Formula  Symmetry  System  Method  Remark  Result
Pd2AuCu  P4/mmm  -  HSE06  -  density of states within about 0.2 eV of the Fermi level 0.375 states/eV per atom; mean Fermi velocity 7.233 10⁵ m/s
Nb3TaAsP3  Pmm2  -  PBEsol  -  density of states within about 0.2 eV of the Fermi level 0.126 states/eV per atom; shear modulus (Hill average) 114.7 GPa; Young's modulus (Hill average) 289.0 GPa; Poisson's ratio (Hill average) 0.259; longitudinal speed of sound in a polycrystal 6.570 km/s; transverse speed of sound in a polycrystal 3.745 km/s
ZrWGe2  P-6m2  on the lattice of WTiGe2  r2SCAN  doubtful  density of states within about 0.2 eV of the Fermi level 0.492 states/eV per atom
Pd2Nb3  I4/mmm  +3% biaxial strain in the (001) plane  HSEsol  -  density of states within about 0.2 eV of the Fermi level 0.723 states/eV per atom; energy relative to the unstrained cell 30.96 meV/atom; mean in-plane stress, positive in tension 9.888 GPa